We ran PBEsol on r²SCAN geometries on substitutional silicon on the zirconium site in zirconium boride ZrB₂ (space group No. 191) (rich limits set by the pure elements or spontaneous vacancies, ignoring other compounds) (remark: not checked against measurements; may not be converged with the cell's size) and found that its solution energy of Si under Zr-rich conditions, relative to bulk Si is 5.94 eV and its solution energy of Si under B-rich conditions, relative to bulk Si is 2.70 eV. When substitutional hafnium on the cobalt site in cobalt silicide CoSi₂ (space group No. 225) is calculated with PBEsol on r²SCAN geometries (remark: not checked against measurements), the defect formation energy of dissolved Hf, chemical potentials fixed by bulk Hf and bulk Co is 3.20 eV. When interstitial Br in Co (space group Fm-3m) (ferromagnetic, most stable site, Br next to 6 Co, host Co displaced off the lattice sites, Br taken from HBr with release of H2) is calculated with RPBE (remark: not checked against measurements; the small cell strains the interstitial, raising its energy), the E_sol (no ZPE) is 6.59 eV and the solution energy E_sol including zero-point energy is 6.61 eV. When substitutional zinc on the aluminum site in titanium aluminum nitride Ti₂AlN (space group No. 194) is calculated with RPBE on r²SCAN geometries (remark: not checked against measurements), the defect formation energy of dissolved Zn, chemical potentials fixed by bulk Zn and bulk Al is 0.50 eV. We ran RPBE on rescaled r²SCAN geometries on B bound to the Pd vacancy in palladium silicide Pd₂Si (space group No. 189) (the lowest of the inequivalent Pd sites, B next to 2 Si and 4 Pd, including the vacancy's formation, B taken from α-rhombohedral B, removed Pd referred to the pure element) (remark: not checked against measurements; a site further from the vacancy may bind it more) and found that its E_sol (no ZPE) is 2.48 eV. When substitutional scandium on the silicon site in nickel silicide Ni₃Si (space group No. 221) is calculated with optB86b-vdW on r²SCAN geometries (remark: not checked against measurements), the defect formation energy of dissolved Sc, chemical potentials fixed by bulk Sc and bulk Si is 0.41 eV. We ran r²SCAN on interstitial Rh in TaB2 (space group P6/mmm) (remark: not checked against measurements; the ideal crystal is unstable in this method; it pushes an atom of B off its site) and found that its dissolution energy of Rh, referenced to bulk Rh is 5.58 eV. We ran r²SCAN+rVV10 on rescaled r²SCAN geometries on carbon in an interstitial position in tungsten silicide WSi₂ (space group No. 139) (most stable site, C taken from diamond) (remark: not checked against measurements) and found that its E_sol (no ZPE) is 4.79 eV. We ran r²SCAN+rVV10 on rescaled r²SCAN geometries on N trapped at a vacancy of Mo in Mo3Si (space group Pm-3n) (N next to 1 Si and 3 Mo, including the vacancy's formation, N taken from NH3 with release of H2, removed Mo referred to the pure element) (remark: not checked against measurements) and found that its E_sol (no ZPE) is 3.78 eV and its zero-point-corrected dissolution energy (zero-point term from r²SCAN) is 3.34 eV. When substitutional nickel on the aluminum site in Ru₂Al₃ intermetallic (space group No. 139) (the lowest of the inequivalent sites, rich limits set by the pure elements or spontaneous vacancies, ignoring other compounds) is calculated with r²SCAN (remark: not checked against measurements), the solution energy of Ni under Ru-rich conditions, relative to bulk Ni is 0.49 eV and the solution energy of Ni under Al-rich conditions, relative to bulk Ni is 1.77 eV. We ran PBEsol on rescaled r²SCAN geometries on interstitial P in TiAlN2 (space group I41/amd) (most stable site, P taken from PH3 with release of H2) (remark: not checked against measurements; the small cell strains the interstitial, raising its energy) and found that its E_sol (no ZPE) is 7.35 eV and its zero-point-corrected dissolution energy (zero-point term from r²SCAN) is 7.21 eV. We ran PBEsol on r²SCAN geometries on substitutional bismuth on the nitrogen site in tungsten nitride W₂N (space group No. 141) (remark: not checked against measurements; the host's order may not be its lowest) and found that its solution energy of Bi relative to bulk Bi and N₂ is 12.02 eV.